PBE predicts that HfZrTiSiO8 (I-4m2, tetragonal) has an ε(0) of 18.
AM05 predicts that a neutral hydrogen interstitial defect in tungstic oxide (Cmcm, orthorhombic) (relative to the pure elements, supercell of 32 atoms) (remark: doubtful: it includes the strain energy of another functional's geometry) has an energy of formation of 2.6 eV.
r2SCAN predicts that the (0001) surface of Li2AgP (P63/mmc) (15.3 Å film) has a WF of 2.1 eV.
LDA predicts that IrPtPd2Si4 (Pm) (remark: doubtful: it includes the strain energy of another functional's geometry) has a heat of formation of -0.7 eV/atom.
TPSS gives a sheet of GaS (under +1.2% of biaxial strain in its plane) a theoretical largest eigenvalue gap in the neighborhood of the Fermi level of 2.201 eV and a theoretical energy gap between occupied and unoccupied states of 2.201 eV.
CHGNet 0.3.0+D3(BJ) (machine-learned potential) predicts that AlGaN2 (P4/mmm) has an E_mix (ref. AlN and GaN, both Fm-3m) of 30.95 meV/atom.
r²SCAN+D3(BJ) predicts that arsenic substituting for sulfur (site 4 of 4) in TaWS4 (P-3m1, trigonal) (4.17% As doping) has an a-axis length of 3.247 Å, a unit-cell parameter c of 24.71 Å, a doped-site bond distance d_avg, averaged over the 3 nearest neighbours of 2.600 Å and a ΔV/V (per-atom volumes) of 0.480 %.
HSE06@PBE gives a neutral selenium interstitial in ZrSeF2 (P4/mmm, tetragonal) (32 atoms per supercell) a theoretical largest eigenvalue gap in the neighborhood of the Fermi level of 1.745 eV and a theoretical energy gap between occupied and unoccupied states of 1.745 eV.
PBE+D3(BJ) predicts that a sheet of Fe4SeTe3 (Amm2) (1 layer) has a mean nearest-neighbour (NN) spacing of 2.471 Å, a geometric thickness (center to center of the outermost atoms) of 3.720 Å, an a-axis length of 3.543 Å and a cell parameter along the b axis of 7.083 Å.
PBE gives LaNiBN (P4/nmm, tetragonal) an a-axis length of 3.751 Å and a unit-cell parameter c of 7.447 Å. Experimentally, it has a = 3.727 Å (tetragonal).
PBE gives iron substituting for magnesium in MgInAlO4 (R3m, rhombohedral) (substitution level 1/4) (remark: doubtful: the moment doesn't fit the electron count, so bands are partly filled on this k-mesh) a total spin magnetic moment of the cell of 4.118 Bohr magnetons and a maximum site-projected spin moment of 3.563 Bohr magnetons.
LDA predicts that a two-dimensional crystal of MgHgI4 (P2_1/m, monoclinic) (number of layers: 1) has an electron affinity χ of 4.2 eV.